Crystal & Space group & Case & Theory & Remark & Result & experiment \\
\hline
(10-11)-oriented hexagonal vanadium diboride surface & - & d$_{slab}$ = 3.9 Å & DFT-PBEsol & - & calculated band gap 0.00 eV & bulk VB2 (P6/mmm): band gap = 0 eV (a metal, no gap) \\
LuO2 & C2/m & Sc substituting for Lu, 1 in 8 & DFT-HSE06 & doubtful: it includes the strain energy of another functional's geometry & substitutional energy 0.16 eV & - \\
tetragonal GdZnSn$_{2}$ & P4/nmm & - & MACE-MPA-0 (machine-learned potential) & - & mean atomic volume 23.9 A^3/atom & - \\
tetragonal Li$_{2}$CaHfF$_{8}$ & I-4 & - & DD-r2SCANH & - & calculated largest energy gap near the Fermi level 13.04 eV; calculated HOMO-LUMO energy gap ΔE$_{HL}$ 13.04 eV & - \\
(0 1 0)-oriented orthorhombic Ag$_{2}$Nb$_{3}$Se$_{6}$Te surface & Amm2 & d$_{slab}$ = 15.2 Å & DFT-HSE06 & doubtful: it includes the strain energy of another functional's geometry & surface formation energy 0.78 J m⁻² & - \\
tetragonal La$_{2}$Pd$_{3}$AlSi$_{4}$ & P-4m2 & neutral Si-on-Pd antisite defect (SiPd) (5-fold site), supercell size: 30 atoms & r2SCAN+SOC & - & density of electronic states g(E) within roughly 0.4 eV on either side of the Fermi level 0.297 states/eV per atom & - \\
rhombohedral YSc$_{5}$InN$_{7}$ & R3m & Mn at the Sc position (MnSc) (site 2 of 5), on 1 of 15 sublattice sites & PET-OMat-S (machine-learned potential) & - & substitutional energy 4.01 eV & - \\
rhombohedral NaLa$_{2}$TaO$_{6}$ & R3 & neutral Na-on-La antisite defect (NaLa) (site 1 of 2), supercell size: 30 atoms & DFT-PBEsol & doubtful: the cell, or its vacuum, may be too small for this result & largest on-site spin moment 0.753 μB & - \\
tetragonal MgNbGa$_{2}$ & P4/mmm & neutral missing Mg atom (VMg), 32-atom supercell, elemental reference states & DFT-HSE06 & doubtful: it includes the strain energy of another functional's geometry & energy of formation 0.44 eV & - \\
monoclinic NbVSb$_{4}$ & Cm & Ti at the Nb position ($\mathrm{Ti_{Nb}}$), on 1 of 6 sublattice sites & optB88-vdW & doubtful: it includes the strain energy of another functional's geometry & substitutional energy -0.36 eV & - \\
monoclinic Ca$_{3}$Al$_{2}$Si$_{2}$ & C2/m & In at the Al position (InAl), on 1 of 10 sublattice sites & DFT-r2SCAN & - & density of electronic states g(E) within roughly 0.4 eV on either side of the Fermi level 0.278 states/eV per atom & - \\
orthorhombic La$_{4}$GaSn$_{3}$ & Pmm2 & Zn at the Sn position (ZnSn) (site 2 of 3), on 1 of 12 sublattice sites & DFT-PBEsol & - & substitutional energy 1.66 eV & - \\
monoclinic Ga$_{3}$B$_{5}$N$_{4}$As$_{4}$ & Cm & neutral As-on-Ga antisite defect (AsGa) (next to 1 N), supercell size: 32 atoms & rMS-RPBEl & doubtful & density of electronic states g(E) within roughly 0.4 eV on either side of the Fermi level 0.089 states/eV per atom & - \\
Heusler SnPd$_2$Tb & - & - & DFT-r2SCAN & - & net magnetization 1.52 Bohr magnetons per atom & - \\
tetragonal ordered RuGe$_{0.125}$Si$_{0.875}$ & P4/mmm & neutral missing Si atom (VSi) (site 1 of 5), supercell size: 32 atoms & DFT-r2SCAN & - & mean outward displacement of first-shell atoms from the defect site 0.027 angstrom; displacement d$_{max}$ of the most displaced host atom 0.125 angstrom & - \\
tetragonal BeMg$_{3}$S$_{4}$ & I-42m & - & SOGGA11 & - & mean atomic volume 20.7 A^3/atom & - \\
(10-10)-oriented trigonal MgSc$_{3}$In$_{2}$ surface & P-3m1 & d$_{slab}$ = 4.3 Å & DFT-HSE06 & doubtful: it includes the strain energy of another functional's geometry & surface formation energy 1.26 J m⁻² & - \\
Rb2CdSnTe4 & I-42m & (100) surface, 8.8 Å film & DFT-r2SCAN & - & ionization potential 5.58 eV & - \\
monoclinic AgGeSeS$_{2}$ & C2/m & - & r2SCAN+D3(BJ) & - & mean interlayer d-spacing 9.915 angstrom & - \\
TiS3 & P21/m & Au substituting for Ti, 1 in 8 & DFT-r2SCAN & doubtful: it includes the strain energy of another functional's geometry & substitutional energy 5.96 eV & - \\
hexagonal vanadium(IV) selenide & P-6m2 & - & r2SCAN+D3(BJ) & - & mean atomic volume 20.3 A^3/atom & - \\
(1 1 0)-oriented orthorhombic ordered Ba$_{0.5}$Ca$_{1.5}$Ge surface & Pmc2$_{1}$ & d$_{slab}$ = 4.3 Å & DFT-HSE06 & - & ionization potential 2.16 eV & - \\
(11-20)-oriented rhombohedral Hf$_{2}$CSe surface & R3m & d$_{slab}$ = 10.1 Å & HSE03 & - & density of electronic states g(E) within roughly 0.2 eV on either side of the Fermi level 0.270 states/eV per atom & - \\
MgScAu2 & Fm-3m & (110) surface, 14.0 Å film & PET-OMat-S (machine-learned potential) & - & surface formation energy 1.01 J m⁻² & - \\